DFT results

HSEsol gives RbCuZnTe2 in I-4m2 a computed band gap of 1.8 eV.
PBE gives LiCoAsO4 in No. 7 a formation energy of -1.3 eV/atom.
r2SCAN+rVV10 gives trigonal Cs$_2$SiTeO$_6$ in P$\bar{3}$1c, #163 a formation energy of -1.9 eV/atom.
r²SCAN gives rhombohedral NaTlZn$_2$S$_4$ in R$\bar{3}$m, #166 a volume of 21 Å³/atom.
r2SCAN+rVV10 predicts that monoclinic BaAs$_2$ in C2/c, #15 has a density of 5.11 g/cm³, an energy above competing phases of 43 meV/atom and a cohesive energy of 3.73 eV/atom.
r2SCAN+rVV10 gives Rb2PtSe2 in Cmc21 a density of 5.86 g/cm³ and a cohesive energy of 3.67 eV/atom.
PBE gives cubic K$_2$MnBr$_6$ in Fm$\bar{3}$m, #225 a formation energy of -1.1 eV/atom.
DD-r2SCANH with spin-orbit coupling predicts that tetragonal RbScF$_4$ in P4/mbm, #127 has an excess of the least direct gap over the band gap by DD-r2SCANH of 0.00 eV.
r2SCAN+rVV10 predicts that orthorhombic Ca$_2$YInSe$_4$ in Cmmm, #65 has a volume of 27 Å³/atom.
r2SCAN+rVV10 gives cubic Ba$_2$EuBiO$_6$ in Fm$\bar{3}$m, #225 a computed least direct gap of 0.62 eV.
r2SCAN+rVV10 gives tetragonal Ba$_2$NiF$_6$ in I4/mmm, #139 a net magnetic moment of 0.0 μB/atom.
r²SCAN predicts that Ca2Co3Ge5 in C2/c has a volume of 16 Å³/atom.
r²SCAN gives cubic Rh$_2$ZnTe in Fm$\bar{3}$m, #225 a density of 10.63 g/cm³, a cohesive energy of 3.79 eV/atom and a states at Fermi level of 0.898 per eV per atom.
r²SCAN gives triclinic Tl$_5$BiO$_4$ in P$\bar{1}$, #2 (NM calculation) a formation energy of -0.8 eV/atom.
r²SCAN predicts that Ti3RhPd2Si3 in Amm2 has a density of 6.87 g/cm³, an energy above competing phases of 38 meV/atom, a cohesive energy of 5.52 eV/atom and a states at Fermi level of 0.69 per eV per atom.
r2SCANh gives rhombohedral Tl$_2$MoO$_4$ in R3, #146 a formation energy of -1.6 eV/atom.
r²SCAN predicts that tetragonal Rb$_2$HgPdF$_6$ in I4/m, #87 has a net magnetic moment of 0.0 μB/atom.
r²SCAN predicts that tetragonal Mn$_2$Al in I4/mmm, #139 has a largest atomic moment of 3.12 μB, a magnetisation of 0.00 T, a size of the spin polarisation at Fermi level of 0.0 % and a lead of parallel spins over the best other order of -41 meV per magnetic atom.
r2SCAN+rVV10 gives EuHg2Bi in Fm-3m a density of 11.63 g/cm³, an energy above competing phases of 45 meV/atom, a cohesive energy of 2.11 eV/atom and a states at Fermi level of 0.71 per eV per atom.
r²SCAN gives Co3GaSn2 in P6/mmm a density of 8.23 g/cm³, an energy above competing phases of 75 meV/atom, a cohesive energy of 3.91 eV/atom and a states at Fermi level of 0.39 per eV per atom.
r2SCAN0 gives LiRaF3 in Pm-3m a net magnetic moment of 0.0 μB/atom.
PBE gives K2B3O4F(BF4)2 in P1 a volume of 15 Å³/atom.
r²SCAN gives orthorhombic AuBrF in Ibam, #72 a net magnetic moment of 0.0 μB/atom.
r2SCAN+rVV10 gives Ca2Zn2P2Te in R3m a computed band gap of 1.0 eV.